[DLPNO-CCSD(T)/CBS//B3LYP-D4 plus ωB97M-V/SMD solvation] Si–O bond cleavage by aqueous OH⁻ at Si(OH)2-O in the Si(OH)2O(SiH2O) ring (a cluster model of strained SiO2), 3 further explicit waters, etchant at 1 mol/L, associative path (remark: this method missed its lab check; in ωB97M-V/SMD it lies below a neighboring minimum, so is no barrier from that side): Gibbs free energy of the first transition state (Si-O bond formation) relative to the separated reactants at 25 °C = 9.0 kJ mol⁻¹, Gibbs free energy change at 25 °C from the separated reactants to the third transition state (2 H transfers) = 11.7 kJ mol⁻¹
[HSE06-D3//r2SCAN+rVV10] TiF4 on hydroxylated α-cristobalite SiO2(101) with 4.9 Q3 silanols per nm², coverage 0.61 per nm², intact (remark: the same calculation in r2SCAN+rVV10 missed its lab check): electronic adsorption energy ΔE_ads, exothermic negative = -0.99 eV